DFT results

[MACE-MPA-0 (machine-learned potential)] titanium vanadium boride (TiVB₂) (Pm, #6): excess enthalpy over a mechanical mixture of Cmcm VB and Cmcm TiB = -24.88 meV per atom
[HSE12s] NaLi₄NBr₂ (R3̄m, #166), (112̄0) surface, 9.5 Å thick layer: theoretical bandgap = 2.10 eV
[DFT-LDA] cobalt zinc germanide (Co₃Zn₂Ge₂), (0001)-oriented slab, approximately 13 Å thick, indexed in the unit cell of the ordered structure: vacuum work function = 4.50 eV
[HISS] Fe2Co3Pd2 (C2/m) (remark: doubtful: it relaxed to a cell whose proportions differ from the given one's by over 8%): volume per atom = 13.8 Å³ per atom